DFT results

When Ca2CuGe2 (space group C2/m) is calculated with r²SCAN, the formation enthalpy is -0.61 eV per atom.